Simulation summary

Q: What does DFT-r2SCAN give for amorphous Si19As9Sb7Se65 (at.%) (remark: a learned potential made the glass)?
A: The static dielectric constant is 9.668.

Task: estimate the DFT-r2SCAN result for amorphous Sb42Se58 (remark: a learned potential made the glass).
Answer: static dielectric constant 28.912

Q: What does DFT-r2SCAN give for amorphous (TiO2)0.201(Nb2O5)0.058(TeO2)0.741 (remark: a learned potential made the glass)?
A: The static dielectric constant is 26.716.

Task: estimate the DFT-r2SCAN result for amorphous (In2O3)0.36(SnO2)0.529(Ga2O3)0.11 (remark: a learned potential made the glass).
Answer: static dielectric constant 17.167

Task: estimate the DFT-r2SCAN result for amorphous Si0.69Ca0.26Y0.05O0.468N0.832 (remark: a learned potential made the glass).
Answer: static dielectric constant 9.715

Task: estimate the DFT-r2SCAN result for amorphous (SiO2)0.5(TiO2)0.5 (remark: a learned potential made the glass).
Answer: static dielectric constant 9.041

Task: estimate the DFT-r2SCAN result for amorphous Al0.56Hf0.44O1.594N0.084 (remark: a learned potential made the glass).
Answer: static dielectric constant 13.076

Q: What does DFT-r2SCAN give for amorphous Al0.55Zr0.29Si0.16O1.212N0.342 (remark: a learned potential made the glass)?
A: The static dielectric constant is 13.866.

Q: What does DFT-r2SCAN give for amorphous (HfO2)0.611(SrO)0.278(La2O3)0.111 (remark: a learned potential made the glass)?
A: The static dielectric constant is 18.901.

Task: estimate the DFT-r2SCAN result for amorphous Si0.76Al0.13B0.11O0.863N0.678 (remark: a learned potential made the glass).
Answer: static dielectric constant 6.137

Task: estimate the DFT-r2SCAN result for amorphous (Al2O3)0.471(ZrO2)0.441(HfO2)0.088 (remark: a learned potential made the glass).
Answer: static dielectric constant 13.982

Q: What does DFT-r2SCAN give for glassy Ta₂O₅–Al₂O₃–TiO₂ (46.2 mol% Ta₂O₅, 24.8 mol% Al₂O₃, 29.1 mol% TiO₂) (remark: a learned potential made the glass)?
A: The static dielectric constant is 15.322.

Task: estimate the DFT-r2SCAN result for amorphous Ge19Se73S8 (remark: a learned potential made the glass).
Answer: static dielectric constant 8.149

Q: What does DFT-r2SCAN give for amorphous (SnO2)0.773(In2O3)0.117(Al2O3)0.11 (remark: a learned potential made the glass)?
A: The static dielectric constant is 15.097.

Task: estimate the DFT-r2SCAN result for amorphous (Al2O3)0.266(ZrO2)0.329(SiO2)0.316(TiO2)0.089 (remark: a learned potential made the glass).
Answer: static dielectric constant 10.075

Task: estimate the DFT-r2SCAN result for amorphous (Ta2O5)0.342(HfO2)0.658 (remark: a learned potential made the glass).
Answer: static dielectric constant 19.607

Task: estimate the DFT-r2SCAN result for amorphous Si0.56Al0.29B0.15O0.712N0.712 (remark: a learned potential made the glass).
Answer: static dielectric constant 7.334

Q: What does DFT-r2SCAN give for amorphous Si63N22H15 (mass density 2.048 g cm⁻³) (remark: a learned potential made the glass)?
A: The static dielectric constant is 11.019.

Task: estimate the DFT-r2SCAN result for amorphous (Ta2O5)0.37(TiO2)0.384(SiO2)0.247 (remark: a learned potential made the glass).
Answer: static dielectric constant 15.661

Task: estimate the DFT-r2SCAN result for amorphous Ge44Te24Se32 (at.%) (remark: a learned potential made the glass).
Answer: static dielectric constant 19.532

Q: What does DFT-r2SCAN give for amorphous Sn53Ga38Zn9 oxide (remark: a learned potential made the glass)?
A: The static dielectric constant is 13.374.

Q: What does DFT-r2SCAN give for amorphous (Ta2O5)0.266(HfO2)0.468(SiO2)0.266 (remark: a learned potential made the glass)?
A: The static dielectric constant is 12.713.

Task: estimate the DFT-r2SCAN result for amorphous Hf0.54Lu0.46O1.098N0.448 (remark: a learned potential made the glass).
Answer: static dielectric constant 20.317

Q: What does DFT-r2SCAN give for amorphous (Ta2O5)0.794(Ga2O3)0.075(ZrO2)0.131 (remark: a learned potential made the glass)?
A: The static dielectric constant is 18.232.